DFT results

r2SCAN meta-GGA gives Pt9CuIn2 (No. 123) a real part ε_1 of the complex permittivity for 633 nm light of -10 and an imaginary permittivity ε″ at 633 nm of 30.
r2SCAN meta-GGA predicts that PdGa6Ge2 (No. 189) has a real part ε_1 of the complex permittivity for 633 nm light of -28 and an imaginary permittivity ε″ at 633 nm of 36.
r2SCAN meta-GGA gives YBe13 (No. 226) a real part ε_1 of the complex permittivity for 633 nm light of 3.9 and an imaginary permittivity ε″ at 633 nm of 17.
r2SCAN meta-GGA gives CaAu3 (No. 194) a real part ε_1 of the complex permittivity for 633 nm light of -14 and an imaginary permittivity ε″ at 633 nm of 9.8.
r2SCAN meta-GGA predicts that SrCaAu2 (No. 123) has a real part ε_1 of the complex permittivity for 633 nm light of -4.1 and an imaginary permittivity ε″ at 633 nm of 4.0.
r2SCAN meta-GGA predicts that WAl5 (No. 167) has a real part ε_1 of the complex permittivity for 633 nm light of 8.0 and an imaginary permittivity ε″ at 633 nm of 30.
r2SCAN meta-GGA gives Sc6GeSe2S3 (C2/m) a real part ε_1 of the complex permittivity for 633 nm light of 3.3 and an imaginary permittivity ε″ at 633 nm of 6.1.
r2SCAN+rVV10 gives SnBiSb (P3m1) a real part ε_1 of the complex permittivity for 633 nm light of -37 and an imaginary permittivity ε″ at 633 nm of 8.9.
r2SCAN+rVV10 predicts that La3ZnO (No. 63) has a real part ε_1 of the complex permittivity for 633 nm light of -12 and an imaginary permittivity ε″ at 633 nm of 17.
r2SCAN meta-GGA gives Y8GeAs4S3 (No. 166) a real part ε_1 of the complex permittivity for 633 nm light of 5.3 and an imaginary permittivity ε″ at 633 nm of 6.3.
r2SCAN meta-GGA predicts that NbPt8Zn2 (C2/m) has a real part ε_1 of the complex permittivity for 633 nm light of 0.64 and an imaginary permittivity ε″ at 633 nm of 33.
r2SCAN meta-GGA gives Y2MgZn2 (No. 127) a real part ε_1 of the complex permittivity for 633 nm light of -3.9 and an imaginary permittivity ε″ at 633 nm of 16.
r2SCAN meta-GGA gives Pt6Ga8Ge (No. 148) a real part ε_1 of the complex permittivity for 633 nm light of 5.0 and an imaginary permittivity ε″ at 633 nm of 25.
r2SCAN meta-GGA predicts that LaYCuGa (F-43m) has a real part ε_1 of the complex permittivity for 633 nm light of -1.1 and an imaginary permittivity ε″ at 633 nm of 17.
r2SCAN meta-GGA gives Sr2Pd4CuSn3 (P-4m2) a real part ε_1 of the complex permittivity for 633 nm light of -7.8 and an imaginary permittivity ε″ at 633 nm of 8.3.
r2SCAN meta-GGA predicts that La4Zn3Al (R-3m) has a real part ε_1 of the complex permittivity for 633 nm light of -3.7 and an imaginary permittivity ε″ at 633 nm of 22.
r2SCAN meta-GGA predicts that InGaRhS4 (Imma) has a real part ε_1 of the complex permittivity for 633 nm light of 6.7 and an imaginary permittivity ε″ at 633 nm of 3.5.
r2SCAN meta-GGA predicts that TiCrMn2 (No. 225) has a real part ε_1 of the complex permittivity for 633 nm light of -7.3 and an imaginary permittivity ε″ at 633 nm of 22.
r2SCAN meta-GGA gives Zr12RhIn3 (No. 123) a real part ε_1 of the complex permittivity for 633 nm light of -5.4 and an imaginary permittivity ε″ at 633 nm of 23.
r2SCAN meta-GGA gives YMg9Cu2 (I41/amd) a real part ε_1 of the complex permittivity for 633 nm light of -15 and an imaginary permittivity ε″ at 633 nm of 18.
r2SCAN meta-GGA gives ZrCo2Ga3 (No. 191) a real part ε_1 of the complex permittivity for 633 nm light of 1.2 and an imaginary permittivity ε″ at 633 nm of 18.
r2SCAN meta-GGA predicts that Zr2Pt2Zn3 (C2/m) has a real part ε_1 of the complex permittivity for 633 nm light of -2.9 and an imaginary permittivity ε″ at 633 nm of 19.
r2SCAN meta-GGA predicts that LaZnGa6 (No. 123) has a real part ε_1 of the complex permittivity for 633 nm light of -2.3 and an imaginary permittivity ε″ at 633 nm of 23.
r2SCAN meta-GGA gives RaTl3 (No. 194) a real part ε_1 of the complex permittivity for 633 nm light of -5.2 and an imaginary permittivity ε″ at 633 nm of 20.